Calculated properties

We ran DFT (PBE) on tetragonal perovskite lead titanate (+3% [001] uniaxial strain, lateral dimensions fixed) (remark: doubtful: it relaxed to a cell whose proportions differ from the given one's by over 8%) and found that its CBM effective mass is 1.02 mₑ.

We ran PW91 on Al2PAs [R3m, no. 160] and found that its directionally averaged hole effective mass (harmonic mean) is 0.278 mₑ.

When a sheet of BiInS3 is calculated with PBE+D3(BJ) (remark: doubtful), the electron affinity χ is 4.71 eV.

When AuScGe [P63mc, no. 186] is calculated with DFT (r2SCAN) (remark: doubtful: the average over energy may be far from the value at the Fermi level itself, and can even change the other way), the D(E) averaged from about 0.2 eV below to about 0.2 eV above E_F is 0.308 states/eV per atom.

We ran MACE-MPA-0 (machine-learned potential) on PtIrMoW [Pmm2, no. 25] and found that its lowest optical-branch frequency at the BZ center (negative for an imaginary mode) is 89.00 cm⁻¹.

We ran r2SCAN0 on TiZrHf2O8 [I-42m, no. 121] ((001) in-plane biaxial strain of +3%) and found that its calculated minimum direct energy gap is 5.934 eV.

When FePd2Pt [Pmmm] (-1.6% uniaxial strain along [010]) is calculated with EAM (force field), the volume per atom is 13.8 Å^3/atom.

We ran DFT (PBE) on Mg3PCl3 [Pm-3m, no. 221] (remark: doubtful: it includes the strain energy of another functional's geometry) and found that its ΔH_f is -1.40 eV atom⁻¹.

We ran GFN1-xTB (tight binding) on Ge9Si [R3m, no. 160] ((10-10) in-plane biaxial strain of +1.5%) and found that its E(ε) − E(0) is 4.204 meV atom⁻¹ and its mean in-plane normal stress in the tension-positive convention is 1.829 GPa.

We ran revPBE+D3 on ZnMgO2 [R3m, no. 160] ((0001) in-plane biaxial strain of -1.2%) and found that its E(ε) − E(0) is 2.343 meV atom⁻¹ and its mean in-plane normal stress in the tension-positive convention is -2.716 GPa.

We ran DFT (PBE) on Cd4SSeTe2 [Pm, no. 6] (under an applied pressure of 0.5 GPa) (remark: doubtful) and found that its directionally averaged hole effective mass (harmonic mean) is 0.458 mₑ.

When ScLiSTe [Pmm2, no. 25] is calculated with DFT (PBE), the calculated band gap is 0.00 eV.

When B6N5P [P-6m2, no. 187] is calculated with MACE-MPA-0+D3(BJ) (machine-learned potential), the volume per atom is 9.8 Å^3/atom.

We ran DFT (PBEsol) on Cu4MgO5 [I-4, no. 82] and found that its volume per atom is 11.2 Å^3/atom.

When sulvanite-type copper tantalum sulfide is calculated with DFT (PBEsol), the static relative permittivity is 6.6.

When B1 magnesium oxide (+4.5% biaxial (111) strain at constant perpendicular cell length) is calculated with GW (G₀W₀@PBE), the calculated minimum direct energy gap is 5.933 eV. Experiment gives unstrained MgO (Fm-3m) a band gap of 7.8 eV (direct).

When Sn2Pd3Sb2 [Cm, no. 8] is calculated with DFT (PBEsol), the avg. 1NN shell distance (Pd site) is 2.814 Å.

When Zn3Cd4MgO8 [Pm, no. 6] (-1.2% [001] uniaxial strain) is calculated with SevenNet-0 (machine-learned potential), the volume per atom is 14.5 Å^3/atom.

We ran DFT-LDA on Sn2SSe [Pmn21] and found that its volume per atom is 24.3 Å^3/atom.

We ran MACE-MPA-0 (machine-learned potential) on Zn2SSe [Cm, no. 8] ((100) in-plane biaxial strain of +1%) and found that its volume per atom is 22.2 Å^3/atom.

When Ni2NbHf [P4/mmm, no. 123] is calculated with DFT (PBEsol) (remark: without LO-TO splitting), the maximum zone-center phonon frequency (no LO-TO splitting) is 199 cm⁻¹.

When SnZnPbSe4 [I-4, no. 82] is calculated with DFT (r2SCAN), the ΔH_f is -0.49 eV atom⁻¹.

When SnZnO2 [I4mm, no. 107] is calculated with r2SCAN+D3(BJ), the volume per atom is 15.7 Å^3/atom.

When Fe16VLa2 [R3m, no. 160] is calculated with DFT (PBE), the largest local spin magnetic moment μ_spin is 2.460 Bohr magnetons.